First-principles data

HSE06 hybrid DFT gives a neutral vacancy on the As sublattice (V_As) (5-fold site) in As3GaIr4La2 [P-4m2, tetragonal] (30-atom cell) a density of states within about 0.4 eV of the Fermi level of 0.355 states/eV per atom.

OFR2 predicts that Al3CuTi2 [P3m1, trigonal] has a density of states within about 0.4 eV of the Fermi level of 0.705 states/eV per atom.